| Formula | Space group | Method | Result |
|---|---|---|---|
| C12H8Br2GeN2 | C2/c | r²SCAN+rVV10 | mean Bader charge (N) -1.38 e; mean Bader charge (H) 0.12 e; mean Bader charge (Ge) 1.11 e; mean Bader charge (C) 0.17 e; mean Bader charge (Br) -0.65 e |
| cubic Laves phase Al2Tm | - | r²SCAN | mean Bader charge (Tm) 1.27 e; mean Bader charge (Al) -0.64 e |
| Sn3GaPt12 | P4/mmm | r²SCAN | mean Bader charge (Pt) -0.39 e; mean Bader charge (Ga) 0.99 e; mean Bader charge (Sn) 1.25 e |
| La4Pd12Al | Im-3m | r²SCAN | mean Bader charge (La) 1.55 e; mean Bader charge (Pd) -0.66 e; mean Bader charge (Al) 1.74 e |
| C12H10Cl2N4Zn | C2/c | r²SCAN+rVV10 | mean Bader charge (Zn) 1.21 e; mean Bader charge (C) 0.36 e; mean Bader charge (N) -1.36 e; mean Bader charge (H) 0.13 e; mean Bader charge (Cl) -0.71 e |
| Ba5Au3 | I4/mcm | r²SCAN | mean Bader charge (Ba) 0.98 e; mean Bader charge (Au) -1.61 e |
| ZnAu11Sr | C2/m | r²SCAN | mean Bader charge (Sr) 1.51 e; mean Bader charge (Au) -0.20 e; mean Bader charge (Zn) 0.66 e |
| CuAsS | R-3m | r²SCAN+rVV10 | mean Bader charge (Cu) 0.60 e; mean Bader charge (As) 0.10 e; mean Bader charge (S) -0.69 e |
| GaIn3Au12 | P4/mmm | r²SCAN | mean Bader charge (Au) -0.29 e; mean Bader charge (In) 0.91 e; mean Bader charge (Ga) 0.69 e |
| Pt4Ni4V | I4/mmm | r²SCAN | mean Bader charge (V) 1.36 e; mean Bader charge (Ni) 0.18 e; mean Bader charge (Pt) -0.52 e |
| NiCoYSi2 | I-4m2 | r²SCAN | mean Bader charge (Y) 1.73 e; mean Bader charge (Co) -0.53 e; mean Bader charge (Ni) -0.64 e; mean Bader charge (Si) -0.28 e |
| Rh3MnTi2 | Cmmm | r²SCAN | mean Bader charge (Ti) 1.51 e; mean Bader charge (Mn) 0.69 e; mean Bader charge (Rh) -1.23 e |
| Al4Au3ZrLa2 | P-4m2 | r²SCAN | mean Bader charge (La) 1.51 e; mean Bader charge (Zr) 1.04 e; mean Bader charge (Au) -2.63 e; mean Bader charge (Al) 0.96 e |
| Ga2AuSc8 | C2/m | r²SCAN | mean Bader charge (Sc) 1.07 e; mean Bader charge (Au) -3.03 e; mean Bader charge (Ga) -2.77 e |
| Zn3CuCa | Cmcm | r²SCAN | mean Bader charge (Ca) 1.33 e; mean Bader charge (Cu) -0.39 e; mean Bader charge (Zn) -0.32 e |
| YOF | Pnma | r²SCAN | mean Bader charge (Y) 2.30 e; mean Bader charge (O) -1.45 e; mean Bader charge (F) -0.85 e |
| Bi2CeO4Te | P4/mmm | r²SCAN+U | mean Bader charge (Ce) 2.42 e; mean Bader charge (Bi) 1.71 e; mean Bader charge (O) -1.25 e; mean Bader charge (Te) -0.86 e |
| Ca3Y3AgS8 | R-3m | r²SCAN | mean Bader charge (Ag) 0.43 e; mean Bader charge (Ca) 1.53 e; mean Bader charge (Y) 2.03 e; mean Bader charge (S) -1.39 e |
| PdRhTe | Pnma | r²SCAN | mean Bader charge (Pd) -0.11 e; mean Bader charge (Rh) -0.22 e; mean Bader charge (Te) 0.33 e |
| Nb4Pb3O13 | R3m | r²SCAN | mean Bader charge (Pb) 1.41 e; mean Bader charge (Nb) 2.89 e; mean Bader charge (O) -1.22 e |
| Y5Ge2B8 | P4/mbm | r²SCAN | mean Bader charge (Y) 1.67 e; mean Bader charge (Ge) -1.64 e; mean Bader charge (B) -0.63 e |
| Pu2CeK3S6 | C2/m | r²SCAN+rVV10 | mean Bader charge (K) 0.80 e; mean Bader charge (Ce) 1.87 e; mean Bader charge (Pu) 1.83 e; mean Bader charge (S) -1.32 e |
| PtNbTe5 | Cmcm | r²SCAN+rVV10 | mean Bader charge (Pt) -0.47 e; mean Bader charge (Nb) 1.29 e; mean Bader charge (Te) -0.16 e |
| Zn2Pd3Mn | P4/mmm | r²SCAN | mean Bader charge (Mn) 0.81 e; mean Bader charge (Pd) -0.58 e; mean Bader charge (Zn) 0.46 e |